DFT results

crystal, symmetry, case, method, remark, electron affinity χ [eV]
ScBiSb2Se6, -, ultrathin sheet, r2SCAN+rVV10, doubtful, 4.45
Na2TiTeO6, "R-3, No. 148", "(11-20) surface, 5.4 Å thick film", N12, -, 3.45
AcTlI, -, "neutral Tl-on-I antisite in a sheet, 24-atom cell", HISS, -, 3.58
BeCN2, "I-42d, No. 122", "(110) surface, 13.6 Å thick film", GGA-PBEsol, -, 2.50
Pt2SSe3, "Cm, No. 8", "ultrathin sheet, 2-layer", r²SCAN, doubtful, 4.93
In4GaP4As, "Imm2, No. 44", "(010) surface, 4.1 Å thick film", AM05, -, 3.71
Sb2STe2, -, "neutral sulfur vacancy (3-fold site) in a sheet, 40-atom supercell", GGA-PBEsol, doubtful, 4.48
Cd5STe4, "Cm, No. 8", "(010) surface, 6.8 Å thick film", r2SCAN+D4, -, 3.68
YAlO3, "Pnma, No. 62", "(001) surface, 10.3 Å thick film", optB88-vdW, -, 2.55
Lu2CCl2, R-3m, "sheet, 2 layers", PBEsol+D3(BJ), -, 4.92
CuInS2, -, "(010) surface slab, roughly 8 angstroms thick, using the ordered phase's crystallographic axes, outermost sulfur atoms replaced by selenium", MGGAC, -, 4.19
CaZrO3, "R3c, No. 161", "(11-20) surface, 11.3 Å thick film", r²SCAN, -, 1.82